First-principles data

* monoclinic HfSiN2O (P2_1, monoclinic): PBE heat of formation -1.83 eV/atom
* orthorhombic KLaHf2O6 (Amm2, orthorhombic): PBEsol heat of formation -3.40 eV/atom
* monoclinic Y2GeSiO7 (Cm, monoclinic): RPBE (remark: doubtful: it includes the strain energy of another functional's geometry) heat of formation -2.70 eV/atom
* trigonal CoPtNi (P3m1, trigonal): PET-OMat-S (machine-learned potential) heat of formation 0.00 eV/atom
* RbAsTe2 (P4/mbm): PET-MAD-S 1.6 (machine-learned potential) heat of formation -0.34 eV/atom
* wurtzite MgSe (P63mc): r²SCAN heat of formation -1.48 eV/atom [experiment: MgSe (NaCl type (B1), Fm-3m): formation enthalpy -272 kJ/mol, or -1.41 eV/atom (298 K)]
* Li2NiAs2 (Cmcm): PBE (remark: doubtful: it includes the strain energy of another functional's geometry) heat of formation -0.41 eV/atom
* orthorhombic VPtNi (Imm2, orthorhombic): LDA heat of formation -0.47 eV/atom
* CuGaBTe4 (I-4): PBEsol+D3 (remark: doubtful: it includes the strain energy of another functional's geometry) heat of formation 0.03 eV/atom
* orthorhombic GaAl6NAs6 (Imm2, orthorhombic): PBE+D3 (remark: doubtful: it includes the strain energy of another functional's geometry) heat of formation -0.45 eV/atom
* monoclinic In3GaN4 (Cm, monoclinic): r²SCAN heat of formation -0.19 eV/atom
* orthorhombic LiEuP (Pnma, orthorhombic): PBE+U heat of formation -1.01 eV/atom
* Ba2SnZrO6 (P4/mmm): PBE (remark: doubtful: it includes the strain energy of another functional's geometry) heat of formation -2.68 eV/atom
* rhombohedral SrCaO2 (R-3m, rhombohedral): PBE heat of formation -2.97 eV/atom
* orthorhombic Al4TeSeO2 (Fmm2, orthorhombic): PBE heat of formation -0.94 eV/atom
* cubic Na2CdSi (F-43m, cubic): PBE heat of formation 0.04 eV/atom
* trigonal MoSeTe (P-3m1, trigonal): PBE+rVV10L heat of formation -0.44 eV/atom
* trigonal Ta3W3Al2C4 (P-3m1, trigonal): LDA (remark: doubtful: it includes the strain energy of another functional's geometry) heat of formation -0.27 eV/atom
* Pb3Ge5 (C222): LDA (remark: doubtful: it includes the strain energy of another functional's geometry) heat of formation 0.21 eV/atom
* In3SbAs2 (P3m1): PBE heat of formation -0.19 eV/atom
* SiSn (P63mc): LDA heat of formation 0.16 eV/atom
* CrPI (P-6m2): MACE-MPA-0 (machine-learned potential) (remark: doubtful: it includes the strain energy of another functional's geometry) heat of formation -0.06 eV/atom
* orthorhombic WVO4 (Cmmm, orthorhombic): PBE heat of formation -2.15 eV/atom
* cubic CaSrSn2Se6 (Fm-3m, cubic): PBEsol heat of formation -0.62 eV/atom